Q: What does r2SCAN+U give for calcite-type VBO₃ (at 600 K)?
A: The median mean free path of heat carriers is 17 nm, the v_median of heat-carrying phonons is 4.5 km/s and the median heat-carrier lifetime is 3.8 ps.

Q: What does DFT (r2SCAN) give for V₃GaNiSe₈ (R3m, #160) (at 600 K)?
A: The median mean free path of heat carriers is 24 nm, the v_median of heat-carrying phonons is 2.3 km/s and the median heat-carrier lifetime is 8.9 ps.

Task: estimate the DFT (r2SCAN) result for Al₂MgSiN₄ (I-42m, #121) (at 300 K).
Answer: median mean free path of heat carriers 170 nm, v_median of heat-carrying phonons 6.4 km/s and median heat-carrier lifetime 25 ps

Task: estimate the DFT (r2SCAN) result for CuPr₂BaO₅ (P4/mbm, #127) (at 600 K).
Answer: median mean free path of heat carriers 5.2 nm, v_median of heat-carrying phonons 2.5 km/s and median heat-carrier lifetime 2.4 ps